First-principles data

GeSi7 (I-42m); HSE03; computed band gap: 0.92 eV
HfZrTiTeSe5 (P1), on the lattice of HfZrTiTeS5; optB88-vdW; computed band gap: 0.00 eV
ordered Ba0.75Ca0.25O (Cmmm); LDA (VWN); computed band gap: 1.73 eV
Zr3Ti3Ge2As (P-62m), +2% biaxial strain in the (0001) plane, other dimensions held; HISS; computed band gap: 0.00 eV
Al2CuPt (Pmmm); optB88-vdW; computed band gap: 0.00 eV
CoFeSi4 (I422); HSE06; computed band gap: 0.00 eV
magnesium tetraphosphide (P21/c); HSE06; computed band gap: 1.18 eV
OPtSc3 (Pm-3m); HSE06; computed band gap: 0.00 eV
Al3Sc2Zn (R-3m), (0001)-plane biaxial strain: +0.75%; HSE06; computed band gap: 0.00 eV
GaPSe4 (P-42c), at 1.5 GPa; rVV10; computed band gap: 0.94 eV
ordered GaAs0.8Sb0.2 (Imm2); PBEsol0; computed band gap: 1.39 eV
ordered Zr0.5Hf0.5NiGe2 (P4mm); HSE06; computed band gap: 0.00 eV
AgF8LaSr2 (I4/mmm); HSE06; computed band gap: 5.54 eV
Ti2Rh (I4/mmm), -2.4% biaxial strain in the (001) plane; HISS; computed band gap: 0.00 eV; vs lab value: unstrained Ti2Rh (phase not stated): band gap = 0 eV (a metal, no gap)
1T-hafnium diselenide, under 1.5 GPa pressure; PBE0; computed band gap: 1.72 eV; vs lab value: HfSe2 (P-3m1) at ambient pressure: band gap = 1.1 eV
IrMo3Zr2 (R-3m), sheared by +4.5% between the [11-20] and [1-100] axes; HISS; computed band gap: 0.00 eV